Calculated properties

Calculations on Fe4HfNi [F-43m] with PET-OMat-S (machine-learned potential) yield an energy of formation of -0.13 eV/atom.

Calculations on YSiO [R-3m] with MACE-MPA-0 (machine-learned potential) yield an energy of formation of -2.24 eV/atom.

Calculations on GeKTe3 [P-1] with N12 (remark: doubtful: it includes the strain energy of another functional's geometry) yield an energy of formation of -0.37 eV/atom.

Calculations on MgLaRhSi2 [I-4m2] with vdW-DF3-opt1 (remark: doubtful: it includes the strain energy of another functional's geometry) yield an energy of formation of -0.75 eV/atom.

With LAK, we obtain for AsCa2NZn [P4/mmm] (remark: doubtful: it includes the strain energy of another functional's geometry) an energy of formation of -0.88 eV/atom.

Calculations on Au2O3Si [Cc] with DFT (PBEsol) yield an energy of formation of -1.16 eV/atom.

Calculations on K2Pd3Te4 [Fmmm] with r2SCAN meta-GGA yield an energy of formation of -0.71 eV/atom.

With vdW-DF2, we obtain for B2C2Sm [P4/mbm] (remark: doubtful: it includes the strain energy of another functional's geometry) an energy of formation of -0.52 eV/atom.

Calculations on ordered Ge0.25Si0.75 [Pmmn] with DFT (PBEsol) yield an energy of formation of 0.01 eV/atom.

Calculations on Ta5W4 [I4/mmm] with r2SCAN meta-GGA yield an energy of formation of -0.09 eV/atom.

With DFT-LDA, we obtain for Ti2ZnGe3 [Amm2] (remark: doubtful: it includes the strain energy of another functional's geometry) an energy of formation of -0.48 eV/atom.

With r2SCAN meta-GGA, we obtain for MnGaGe [I4/mmm] an energy of formation of -0.12 eV/atom.

Calculations on Mo8C3P [P422] with AM05 (remark: doubtful: it includes the strain energy of another functional's geometry) yield an energy of formation of 0.03 eV/atom.

With r2SCAN meta-GGA, we obtain for Au3LuPd [Cm] an energy of formation of -0.68 eV/atom.

Calculations on ordered Zr6IrTe1.5Se0.5 [P-6] with PET-OMat-S (machine-learned potential) yield an energy of formation of -0.69 eV/atom.

Calculations on Pt3Ti2Zn2 [R-3m] with r²SCAN+SOC yield an energy of formation of -0.75 eV/atom.